{"formula": "tetragonal Al₂LuGd", "sg": "P4/mmm", "xc": "DFT (r2SCAN)", "bulk modulus [GPa]": 67}
{"formula": "PrB6", "sg": "Pm-3m", "xc": "DFT-PBE", "bulk modulus [GPa]": 175}
{"formula": "tetragonal MoHf₄As₃", "sg": "I4/mcm", "xc": "DFT (r2SCAN)", "bulk modulus [GPa]": 161}
{"formula": "Yb3Mg2Ga", "sg": "P-3m1", "xc": "DFT (r2SCAN)", "bulk modulus [GPa]": 37}